Calculated properties

Calculations on the gas-phase dissociative electron attachment e⁻ + ZrCl3(NHMe) → ZrCl3⁻ + NHMe with ωB97M-V//ωB97X-D3(BJ) (remark: not checked against measurements; a ground state's spin is unsure) yield an Eth (thermochemical, 0 K) of 2.59 eV.

With PBEsol, we obtain for the band of the O-H stretch of hydrogen-bonded OH bonded to two Hf (the higher in wavenumber of 2 such; one mode per cell) at the reacting site after the step O-H* + SiMe3(NMe2) → O-SiMe3* + HNMe2 on hydroxylated monoclinic HfO2(001), with 7.6 bridging OH per nm² (1.1 nm² cell) (remark: not checked against measurements; the product may have lower forms) an infrared band strength per cell for out-of-plane polarisation of 1.2 km/mol.

With r²SCAN on HSE06 geometries, we obtain for a vacancy of C next to a vacancy of Si in 4H-SiC (P63mc) (4H polytype, charge -1, spin 1/2, on the quasi-cubic site of C and the quasi-cubic site of Si, about Cs symmetry, nucleus: Si with 4 C at 1.82 to 1.90 Å, 1.82 Å from the atom with the most spin, mean of 2 alike) an integrated spin magnetization in the atom's Voronoi volume of 0.004 electrons.

Calculations on Ce-doped polar orthorhombic Hf0.5Zr0.5O2 (Pca2₁) with Ce on 6.25% of cation sites (film orientation (001), biaxial strain +2%, alloy model: one Hf15Zr15Ce2O64 SQS, domain state: single, tensor axes: 1 = long axis, 3 = P direction from the fluorite reference) with PBEsol (remark: not checked against measurements) yield an elastic stiffness constant C11 of 249 GPa, an elastic stiffness constant C22 of 352 GPa, an elastic stiffness constant C33 of 335 GPa, an elastic stiffness constant C23 of 110 GPa, an elastic stiffness constant C13 of 77 GPa and an elastic stiffness constant C12 of 82 GPa.

Calculations on interstitial O in amorphous In-Ga-Zn oxide (In:Ga:Zn = 2:1:1) (at a site where it rests at charge 0 as a peroxide ion, with O bonded to In at 2.19 Å, In at 2.19 Å, and O bonded to Zn at 1.94 Å, Zn at 2.04 Å) with DD-PBE0 (remark: a learned potential made the glass; not checked against measurements, and a related check on crystals missed; a single hole may be bound too weakly; one site in one model) yield a (0/−1) level's depth below the conduction band minimum of 0.69 eV, a (−1/−2) level's depth below the conduction band minimum of 1.87 eV, a (0/−1) level relative to the valence band maximum of 2.51 eV and a (−1/−2) level relative to the valence band maximum of 1.33 eV.

With r²SCAN, we obtain for a single water molecule introduced into a-InGaZnO4 (remaining whole or reacting to form two -OH groups) (remark: a learned potential made the glass; not checked against measurements, and a related check on crystals missed) a standard deviation over sites beside voids of the energy as two hydroxyls less that as the whole molecule of 0.14 eV.

With r²SCAN+rVV10, we obtain for the reaction Si-CH3 + HBr → Si-Br + CH4 of one molecule with one Si-CH3 bond in methylated silica glass (SiCOH) with three Si atoms for every two methyl groups (simulation cell Si27C18O45H54) (single representative site before gas exposure, Si-C length 1.83 Å, attacked Si coordination 3 O + 1 C, leaving C coordination 3 H + 1 Si, angles at C of 109, 110 and 113 deg to the bond) (remark: the glass is a bond-switching model) a Bader charge on the attacked Si atom of 3.15 e and a partial charge (Bader) on the leaving C of -0.70 e.

Calculations on an O atom (neighbours Ga at 1.82 Å (which has 4 O), In at 2.08 Å (5 O), In at 2.15 Å (6 O)) in amorphous In-Ga oxide (In:Ga = 1:1) (defect-free, quenched sample 1, 1 eV broadening, energy scale calibrated to ZnO's measured peak) with r²SCAN with half a core hole (remark: not checked against measurements; a learned potential made the glass) yield a maximum cross-section σ_max of the 1st of 5 O K-edge absorption peaks of 0.91 Mb, an oxygen K-edge photoabsorption cross section at peak 2 of 5 of 0.96 Mb, an oxygen K-edge X-ray absorption cross section at peak 3 of 5 of 0.90 Mb, an oxygen K-edge X-ray absorption cross section at peak 4 of 5 of 0.69 Mb and an oxygen K-edge X-ray absorption cross section at peak 5 of 5 of 0.49 Mb.

With transition-state theory with Eckart tunneling on PBE0-D3(BJ)//ωB97X-D3(BJ), we obtain for the gas-phase protolysis Pt(CH3)3Cp + HCl → Pt(CH3)2CpCl + CH4 (remark: the same calculation in ωB97M-V missed its lab check on rates) a log₁₀ of the rate coefficient in cm³ molecule⁻¹ s⁻¹ at 100 °C in the high-pressure limit of -30.9, a log₁₀ of the rate coefficient in cm³ molecule⁻¹ s⁻¹ at 200 °C in the high-pressure limit of -27.3, a log₁₀ of the rate coefficient in cm³ molecule⁻¹ s⁻¹ at 300 °C in the high-pressure limit of -24.9 and a log₁₀ of the rate coefficient in cm³ molecule⁻¹ s⁻¹ at 400 °C in the high-pressure limit of -23.3.

Calculations on TaSiAs (P4/nmm) (structure optimized with r2SCAN) with LAK yield a ρ₀λ product along a (constant mean free path approximation) of 29.1 ×10⁻¹⁶ Ω m², a resistivity–mean free path product for transport along c, constant-λ approximation of 28.9 ×10⁻¹⁶ Ω m² and a ratio λ/⟨σ⟩ of mean free path to direction-averaged conductivity (constant λ) of 29.1 ×10⁻¹⁶ Ω m².

Calculations on the reaction AlMe3 → AlMe2* + Me* (AlMe3 = trimethylaluminium) on a-Al2O3 (7.2 OH/nm²) (simulation cell cross-section 1.11 nm²) with rev-vdW-DF2//r²SCAN+rVV10 (remark: r2SCAN+rVV10 missed its lab check on barriers; one patch of a glass that a learned potential made; other bonds change too; the slab has a lower form) yield a transition-state energy referenced to the reactants at infinite separation of -1.04 eV.

With r²SCAN-D4//ωB97X-D3(BJ), we obtain for gaseous FCN (name: cyanogen fluoride) an adiabatic ionization energy of 12.95 eV.

Calculations on oxygen-deficient wurtzite ZnO (4.17% of O sites vacant, no charge compensation) (Zn48O46 supercell, cell shape and volume relaxed to zero stress) with PBEsol (remark: not checked against measurements) yield an ε⊥^S (static, E ⊥ c) of 10.22 and an ε33^S (static) of 10.97.

With r²SCAN + harmonic transition-state theory, we obtain for a Ga dangling bond (back-bonds to two As and one O) near Al2O3 on In0.5Ga0.5As(001) with a cation-terminated surface (0.5 Å into the In0.5Ga0.5As from interface 2, the lower cation-terminated (001) face of In0.5Ga0.5As against Al2O3, total charge 0, reaction: Ga• + H2 → Ga-H + H) (remark: one path at one site in one model; the released atom ends up bonded, not free; the end is hardly a minimum; only H's modes are counted; no tunnelling; not checked against measurements) a deuterium kinetic isotope effect (kH/kD) for the backward reaction at 125 °C of 1.8 and a deuterium kinetic isotope effect (kH/kD) for the backward reaction at 400 °C of 1.6.

With r²SCAN+rVV10 on rescaled rev-vdW-DF2 geometries, we obtain for Ti in place of one Si atom in the top plane of the Si-terminated IrSi(011) surface (axes b < a < c) (remark: the same calculation in rev-vdW-DF2 missed its lab check on pure metals) a formation energy of substitutional Ti on the Si site (referenced to the elemental solids) of 0.18 eV.

Calculations on the reaction Mo(NMe2)4 → Mo(NMe2)3* + NMe2* (Mo(NMe2)4 = tetrakis(dimethylamido)molybdenum) on bare molybdenum(110) (A = 1.12 nm², P = 10 Pa) with transition-state theory on rev-vdW-DF2//r²SCAN+rVV10 (remark: this method missed its lab check on sticking probabilities; a higher saddle may lie on the way; other bonds change too; the adsorbed molecule has a nearly broken bond) yield a log10(net TOF / s⁻¹) at 150 °C, without competing reactions of 4.2, a log10(net TOF / s⁻¹) at 250 °C, without competing reactions of 4.1, a log10(net TOF / s⁻¹) at 350 °C, without competing reactions of 4.1 and a log10(net TOF / s⁻¹) at 450 °C, without competing reactions of 4.1.

Calculations on the reaction N-H* + HfCp2Cl2 → N-Hf(C5H5)Cl2* + CpH (HfCp2Cl2 = dichlorobis(cyclopentadienyl)hafnium) on amorphous Si3N4 with surface densities of 4.3 NH2 and 4.3 NH per nm² (simulation cell cross-section 1.16 nm²) with ωB97M-V//r²SCAN+rVV10 (remark: r2SCAN+rVV10 missed its lab check on barriers; a higher saddle may lie on the way; its edge-sharing tetrahedra may be unusually reactive; one patch of a glass that a learned potential made; the adsorbed and transition states count from slightly different forms of the surface; the slab has a lower form) yield an activation energy from the adsorbed state of 2.05 eV.

With ωB97M-V//ωB97X-D3(BJ), we obtain for gaseous RhF(NH2) (name: amidofluororhodium) (remark: not checked against measurements) a vertical detachment energy (VDE) of the anion of 2.14 eV.

With HSE06, we obtain for monoclinic HfO2, space group P21/c, doped with ytterbium (18.8% of cation sites) and containing 4.69% compensating oxygen vacancies (zero pressure, one Hf26Yb6O61 SQS) (remark: not checked against measurements) a mean optical dielectric constant of 4.09.

With ωB97X-D3(BJ), we obtain for gaseous GaCl3(py)⁻ (doublet, anion of: trichloro(pyridine)gallium) a center-to-ligand Ga-Cl separation of 2.199 angstrom, a Ga-N internuclear distance of 1.904 angstrom, a smallest Cl–Ga–Cl bond angle of 109 degrees, a largest chlorine–gallium–chlorine bond angle of 111 degrees, a smallest Cl–Ga–N bond angle of 108 degrees and a largest Cl–Ga–N bond angle of 111 degrees.

Calculations on the gas-phase dissociation SiH(NHtBu)2⁺ → SiH(NHtBu)⁺ + NHtBu with ωB97M-V//ωB97X-D3(BJ) (remark: not checked against measurements) yield a dissociation energy at 0 K of 5.23 eV.

With HSE06-D3(BJ)//r²SCAN+rVV10, we obtain for the etch step (*Si)GeF3 + F(g) → *Si• + GeF4(g) (F• breaking the last Ge-Si back bond, from the Ge side; once the site has reacted with 2 F2; Ge in place of the reacting Si atom) on F-terminated Si(100)-(2×1), one F per dimer atom (1.18 nm^2 surface supercell) (remark: not checked against measurements; its electronic state is in doubt) a reaction energy from the separated reactants to the adsorbed products, before desorption of -3.19 eV and an E_des of the gaseous product of 0.48 eV.

Calculations on the reaction CH3CH(CH3)CH3* → CH3C(CH3)CH3* + H* on N/Ti-terminated TiN(100) with harmonic transition-state theory on r²SCAN+rVV10//rev-vdW-DF2 (remark: the same calculation in rev-vdW-DF2 missed its lab check on barriers) yield a decadic logarithm of the forward rate coefficient in s⁻¹ at 200 °C of -3.6, a decadic logarithm of the forward rate coefficient in s⁻¹ at 300 °C of -1.0, a decadic logarithm of the forward rate coefficient in s⁻¹ at 400 °C of 0.8, a lg(k_rev/s⁻¹) at 300 °C, site-normalised, unit coverages of 6.1 and a log10 of the fraction of gas-phase collisions with the surface that lead to reaction at 300 °C of -12.2.

Calculations on substitutional Mo (Ir site) at the 1/2⟨110⟩ dislocation of edge character in iridium (Ir) (Fm-3m) (b = 1/2⟨110⟩, line direction ⟨112⟩, slip plane (111), defect spacing of 9.4 Å along the line) with PBEsol yield a nearest-neighbor distance of Mo at the dislocation core of 2.58 angstrom, a Löwdin atomic charge of Mo at the dislocation core of 0.18 e, a distance from the dislocation core center to the most stable site of 1.3 angstrom and a percentage excess in Voronoi volume at its preferred site in the pristine core of 5.8 %.

Calculations on the reaction AlH(N(CH3)2)2* → Al(N(CH3)2)2* + H* on Al/Ni-terminated NiAl(110) with rev-vdW-DF2 (remark: this method puts whole depositions too far uphill) yield a reaction energy with each species adsorbed separately of 0.02 eV.

With HSE06 on r²SCAN+rVV10 geometries, we obtain for monoclinic (P21/c) ZrO2 with Er on 6.25% of the cation sites and compensating vacancies on 1.56% of the O sites (stress-free, one quasi-random Zr30Er2O63 cell) (remark: not checked against measurements) an energy relative to the polar orthorhombic Pca2_1 phase of -57.5 meV per formula unit.

With PBE0-D3(BJ), we obtain for the gas-phase reaction ZrI(NMe2)3 → ZrI(NMe2)2 + NMe2 a R(Zr-N_LG) in the reactant, LG = leaving group of 2.016 angstrom, a total Mayer-Wiberg bond order to the leaving ligand of 1.05, a relaxed stretching force constant of the bond being broken of 310 N/m, a net charge on the dissociating ligand in the undissociated reactant from Bader analysis of -0.54 e and a bond snapping energy (electronic, unrelaxed fragments) of 406 kJ/mol.

With PBEsol ΔSCF on r²SCAN+rVV10 geometries, we obtain for a Si atom (in H9NSi3; bonded to 2 H and N, and to O of the surface) of reacted trisilylamine (rearranged) on bare MgO (100) substrate (adsorbed at a surface density of 0.71 × 10¹⁴ per cm²) (remark: its lab check passed, but had no case like this; other products may be lower) a binding energy Eb of the silicon 2p3/2 level with respect to the vacuum level of the surface without adsorbates (calibrated to one measured line) of 105.60 eV.

Calculations on the gas-phase reaction [Ga(CF3)3]2 → 2 Ga(CF3)3 with ωB97M-V//PBE0-D3(BJ) (remark: the dimer is a loose pair) yield a reaction enthalpy for dissociation at 298 K of 89.2 kJ/mol, a Gibbs free energy change of the reaction at 298 K and 1 bar of 29 kJ/mol, a Gibbs free energy change of the reaction at 500 K and 1 bar of -13 kJ/mol and a Gibbs free energy change of the reaction at 700 K and 1 bar of -55 kJ/mol.

Calculations on the reaction C3H9OSi* + H* → C3H10OSi at a full inhibitor layer of hexamethyldisilazane (bound by SiMe3(NHSiMe3) + H* → SiC3H9* + SiC3H11N; 2.8 per nm²) on a-SiO2 (4.1 OH/nm²) (simulation cell cross-section 1.45 nm²) with transition-state theory on optB88-vdW//r²SCAN+rVV10 (remark: r2SCAN+rVV10 missed its lab check on layers' densities and losses; a lower path may exist; an unconfirmed saddle; one patch of a glass that a learned potential made; the slab has a lower form; with estimated vibrations) yield an Arrhenius activation energy in the forward direction at 250 °C of 1.51 eV, a log10 of the forward rate coefficient in s⁻¹ at 250 °C of -1.1 and a log10 of the reverse rate constant in s⁻¹ at 250 °C of 10.5.

Calculations on Mg_{i} in zinc-blende GeSi (ordered structure, +2 charge state, defect concentration 1×10²⁰ cm⁻³, electron-phonon scattering neglected) with r²SCAN + T-matrix and Boltzmann transport (remark: this method missed its lab check on dopants that give free carriers; the real, disordered material conducts heat much less well) yield a drop in κ_lat at T = 300 K of 33 % and an increase in thermal resistivity at 300 K of 3.8 m K/kW.

Calculations on a Cl atom (in Cl3Hf; bonded to Hf; one of 2 alike) of the adsorbed product of the step HfCl4 → HfCl3* + Cl* on clean (111) surface of platinum (adsorbed at a surface density of 0.94 × 10¹⁴ per cm²) with RPBE ΔSCF on r²SCAN+rVV10 geometries (remark: not checked against measurements; the program warned about the relaxation's electronic state; the product may have lower forms) yield a ΔBE(Cl 2p3/2) vs. Cl bonded to Hf in HfCl4(g) (adsorbate-free surface work function Φ added) of -2.48 eV.